Calculated properties

Crystal, Symmetry, Case, Functional, Remark, Energy of substitution [eV]
La2Pd4AuSb3, C222, "Bi substituting for Sb (4-fold site), 1 in 9", MS0, doubtful: it includes the strain energy of another functional's geometry, 0.67
As5In7Sb2, I-4m2, "tin-for-indium substitution (site 4 of 4), substituted fraction x = 1/14", rev-vdW-DF2, doubtful: it includes the strain energy of another functional's geometry, 0.63
AlAs8Ga7, Cmm2, "germanium-for-arsenic substitution (site 1 of 4), substituted fraction x = 1/16", r²SCAN, doubtful, 1.37
beta-zinc diphosphide, P2_1/c, "silver-for-zinc substitution (site 2 of 2), substituted fraction x = 1/16", GGA-PBEsol, doubtful, 1.02
Sr2Zn3InAl4, C222, "Ga substituting for Zn (4-fold site), 1 in 9", MACE-MPA-0 (machine-learned potential), -, -0.20
CaRhIn4, Pmma, "Pb substituting for In (next to 2 Ca, 8 In and 2 Rh), 1 in 16", HSE, doubtful: it includes the strain energy of another functional's geometry, 0.45
GaPt2Ti3, P4/mmm, "mercury-for-gallium substitution, substituted fraction x = 1/4", HSE, -, 1.12
Ca2Pt4ZnSi3, P-4m2, "Ga substituting for Pt (site 2 of 3), 1 in 16", HSE, doubtful: it includes the strain energy of another functional's geometry, 1.21
BaCa, R-3m, "strontium-for-calcium substitution, substituted fraction x = 1/16", rev-vdW-DF2, -, -0.06
rutile GeO2, P42/mnm, "Te substituting for O, 1 in 32", HSE, -, 10.10
Ba2Ge2OY2, I4/mmm, "nitrogen-for-oxygen substitution, substituted fraction x = 1/5", r²SCAN, -, 3.09
AgBa2LiP2, P-6m2, "cadmium-for-lithium substitution, substituted fraction x = 1/4", MACE-MPA-0 (machine-learned potential), -, 0.71